a-InGaZnO4 (cooling rate 3 K/ps), O atom (bonded to 1 In and 2 Ga at 1.84 to 2.18 Å), defect-free, melt-quenched sample 3 by HSE06 on r²SCAN geometries (remark: such values missed their lab check; a learned potential made the glass) → ¹⁷O quadrupolar coupling constant C_Q 5.65 MHz